{"formula": "Cu2 Hg1 Si1 Te4", "sg": "I-42m, no. 121", "xc": "HSE06+D3", "net magnetization [Bohr magnetons per atom]": 0.0}
{"formula": "C1 N1 O1 Tl1", "sg": "Ima2, no. 46", "xc": "r2SCAN meta-GGA", "ρ_calc [g/cc]": 5.77, "energy above the convex hull of competing phases [meV atom⁻¹]": 89, "cohesive energy [eV/atom]": 4.85}